{"formula": "Ta₂WCN₂ (010) surface", "sg": "Amm2, No. 38", "case": "slab thickness = 8.8 Å", "xc": "vdW-DF", "density of states within about 0.2 eV of the Fermi energy [states/eV per atom]": 0.452}
{"formula": "TiNbSi₄ (010) surface", "sg": "Amm2, No. 38", "case": "slab thickness = 7.0 Å", "xc": "DFT-PBE", "density of states within about 0.2 eV of the Fermi energy [states/eV per atom]": 0.500}
{"formula": "titanium(IV) sulfide", "sg": "P-3m1, No. 164", "case": "freestanding sheet, 2 ML", "xc": "DFT (LDA)", "remark": "doubtful", "density of states within about 0.2 eV of the Fermi energy [states/eV per atom]": 0.161}
{"formula": "Pt2Ni", "case": "(0001) film, about 13 Å thick ({111} on the underlying cubic axes), with Ir for the outermost Pt", "xc": "DFT (LDA)", "density of states within about 0.2 eV of the Fermi energy [states/eV per atom]": 1.746, "spin polarisation of the electronic states near the Fermi level [%]": -9.51, "max. atomic spin moment ms [μ_B]": 0.667}
{"formula": "Zr2Ir", "sg": "I4/mcm", "case": "(101) surface, 4.3 Å film", "xc": "DFT (r2SCAN)", "density of states within about 0.2 eV of the Fermi energy [states/eV per atom]": 1.135}
{"formula": "arsenic", "sg": "Cmce, No. 64", "xc": "DFT (r2SCAN)", "density of states within about 0.2 eV of the Fermi energy [states/eV per atom]": 0.056}
{"formula": "Hf₂TiC₃", "sg": "Immm, No. 71", "xc": "DFT-PBEsol", "density of states within about 0.2 eV of the Fermi energy [states/eV per atom]": 0.147}
{"formula": "Cr₂CO (11-20) surface", "sg": "P-6m2, No. 187", "case": "slab thickness = 5.4 Å", "xc": "AM05", "remark": "doubtful", "density of states within about 0.2 eV of the Fermi energy [states/eV per atom]": 0.790}
{"formula": "ZrPbPBr", "sg": "Pmn2₁, No. 31", "case": "freestanding sheet, 1-layer-thick film", "xc": "PBE+D3(BJ)", "density of states within about 0.2 eV of the Fermi energy [states/eV per atom]": 0.422}
{"formula": "anti-rutile dititanium nitride (100) surface", "case": "slab thickness = 9.9 Å", "xc": "DFT-PBE", "density of states within about 0.2 eV of the Fermi energy [states/eV per atom]": 1.070}
{"formula": "gallium", "sg": "Cmce, No. 64", "xc": "DFT (LDA)", "density of states within about 0.2 eV of the Fermi energy [states/eV per atom]": 0.204}
{"formula": "PtSeTe (11-20) surface", "sg": "P3m1, No. 156", "case": "slab thickness = 5.9 Å", "xc": "DFT-PBEsol", "density of states within about 0.2 eV of the Fermi energy [states/eV per atom]": 0.333}